Calculations on a C atom (in a molecule with no bond to the surface; bonded to H and 2 C; one of 4 alike) of intact adsorbed benzotriazole on β-Si₃N₄(0001) slab terminated by 6.0 NH₂ and 6.0 NH per square nanometer of surface (0.67 nm⁻² coverage) with r2SCAN+rVV10 yield a r(C-H) of 1.08 Å, a shortest C–C bond length of 1.38 Å, an upper end of the C–C bond-length range of 1.40 Å and a height h above the top non-H atom of the adsorbate-free slab of 4.0 Å.